Simulation summary

Q: What does r²SCAN give for P in place of Ni at the Σ = 5 (310) symmetric tilt grain boundary (tilt axis [001]) in fluorite NiSi₂ (substituting on the most open Ni site, one solute atom per 0.92 nm²) (remark: not checked against measurements)?
A: The solute segregation energy, referenced to a substitutional site in bulk NiSi₂ (negative values favour segregation) is -1.42 eV.